According to r²SCAN+rVV10, a film of hexagonal TaB2(10-11) on corundum-type Cr2O3(0001) (remark: this method failed a lab check: work of separation) has a separation work of 1.32 J/m².
At the r²SCAN with HSE06 band edges level, NbB2 on 4H-SiC(0001) (remark: this method failed its lab check) shows a barrier height ΦBn of 0.30 eV and a barrier height ΦBp of 2.84 eV.
At the r²SCAN+rVV10 level, Zn(0001) on Al-ended AlB2(0001) (aluminium diboride structure) shows an ideal work of separation (W_sep) of 1.19 J/m², a metal–substrate work of adhesion Wa (not exceeding 2σ_metal) of 1.15 J/m², a θc of 0 deg and an interface distance d_int of 2.31 Å.
At the r²SCAN with HSE06 band edges level, YZn12 on Si(001) (remark: this method failed its lab check) shows a barrier height ΦBn of 0.37 eV and a barrier height ΦBp of 0.75 eV.
At the r²SCAN with HSE06 band edges level, Cr3Ge on InAs(100) (remark: this method failed its lab check) shows a barrier height ΦBn of -0.73 eV and a barrier height ΦBp of 0.98 eV.
According to HSE06 + SOC, Si0.0625Ge0.9375/Hg0.5Zn0.5S0.9375Se0.0625 on GaAs(110) has a valence band offset Ev(Si0.0625Ge0.9375) − Ev(Hg0.5Zn0.5S0.9375Se0.0625) of 1.280 eV, a calculated Eg(Si0.0625Ge0.9375) of 0.736 eV and a calculated Eg(Hg0.5Zn0.5S0.9375Se0.0625) of 1.523 eV.
At the r²SCAN+rVV10 with HSE06 band edges level, the MgSiN2(100)–Li(110) interface shows a barrier height ΦBn of 2.84 eV.
At the r²SCAN with HSE06 band edges level, the interface between Re and a-SiO2 (remark: a learned potential made the glass; doubtful) shows a barrier height ΦBp of 5.013 eV.
According to r²SCAN+rVV10, a film of ferroelectric orthorhombic HfO2(110) on cubic NiAl(110) (remark: this method missed its lab check) has an ion-clamped dielectric constant of the film perpendicular to its plane of 4.78.
According to r²SCAN+rVV10, a film of cubic ScPd3(111) on tetragonal Mo5Si3(101) has a separation work of 3.83 J/m², a closest atomic contact across the interface of 2.41 Å and a contact potential difference Φ(ScPd3) − Φ(Mo5Si3) of 0.01 eV.
According to r²SCAN+rVV10, a film of monoclinic NbSb2(001) on cubic ScSe(100) has a separation work of 1.57 J/m², a closest atomic contact across the interface of 2.61 Å and a contact potential difference Φ(NbSb2) − Φ(ScSe) of 0.59 eV.
At the r²SCAN+rVV10 with HSE06 band edges level, Ir(001) on CaMoO4(001) (scheelite structure) shows a barrier height ΦBn of 1.08 eV.